Compound & Symmetry & Case & Method & Remark & Result & expt. \\
\hline
BaPdGe & P213 & (001) surface, 13.5 Å film & r2SCAN meta-GGA & - & E_vac − E_F 2.97 eV & - \\
PbSe2 & I4/mcm & - & N12 & - & calculated highest occupied to lowest unoccupied eigenvalue gap 0.000 eV & - \\
SrN (strontium mononitride) & #12 & - & SevenNet-0 (machine-learned potential) & - & ΔE_f -0.56 eV/atom & - \\
Sc3In3TiSe8 & #166 & Cd atom occupying an In lattice site, 1-in-6 replacement & BEEF-vdW & doubtful & cell spin magnetic moment 0.004 Bohr magnetons; largest on-site spin moment 0.000 Bohr magnetons & - \\
VTaCSe2 & P3m1 & - & OFR2 & - & calculated band gap E_g 0.00 eV & - \\
Ti2GaN(10-10) surface & #194 & 7.7 Å slab & DFT (PBEsol) & - & calculated band gap E_g 0.00 eV & - \\
ZrCuGa & #44 & neutral Cu-site vacancy, calculated in a cell of 24 atoms & HSE12s & - & electronic DOS in a window of about ±0.4 eV centered on the Fermi energy 0.537 states/eV per atom & - \\
Pd5In & R32 & Au substituting for Pd (next to 2 In and 10 Pd), 1 in 20 & r2SCAN+rVV10 & doubtful & electronic DOS in a window of about ±0.4 eV centered on the Fermi energy 0.748 states/eV per atom & - \\
NbAu4(110) surface & #87 & 13.5 Å slab & HSE06 hybrid DFT & - & E_vac − E_F 5.13 eV & - \\
cubic mercury(II) telluride & #216 & Sn atom occupying a Te lattice site, 1-in-16 replacement & r2SCAN meta-GGA & - & a-axis length 6.571 Å; average nearest-neighbor distance at the 4-coordinate dopant site 2.717 Å; lattice volume change on a per-atom basis -0.371 % & - \\
Ba3CaIr2O9 & P-3m1 & neutral O vacancy (next to 1 Ir), 30-atom cell & r2SCAN+rVV10 & - & electronic DOS in a window of about ±0.4 eV centered on the Fermi energy 0.286 states/eV per atom; spin polarisation near the Fermi level -60.21 %; cell spin magnetic moment 7.998 Bohr magnetons; largest on-site spin moment 1.117 Bohr magnetons & - \\
tetragonal silver gallium disulfide & - & Cu atom occupying an Ag lattice site, 1-in-8 replacement & optB88-vdW & - & calculated max. energy gap near E_F 1.142 eV; calculated highest occupied to lowest unoccupied eigenvalue gap 1.142 eV & undoped AgGaS2 (I-42d): band gap 2.7 eV \\
Ac4Ag4O4SeS3 & #107 & - & DFT (PBEsol) & - & mean atomic volume 19.5 Å^3/atom & - \\
Zr2MoO6 & #12 & - & DFT-LDA & - & magnetic moment 0.21 μ_B/atom & - \\
anti-ThCr2Si2-type La2BiO2 & - & Ga atom occupying a Bi lattice site, 1-in-5 replacement & HSE06 hybrid DFT & - & electronic DOS in a window of about ±0.4 eV centered on the Fermi energy 0.201 states/eV per atom & - \\
MoAl5 & #182 & Cd atom occupying a Mo lattice site, 1-in-6 replacement & r2SCAN meta-GGA & - & electronic DOS in a window of about ±0.4 eV centered on the Fermi energy 0.280 states/eV per atom & - \\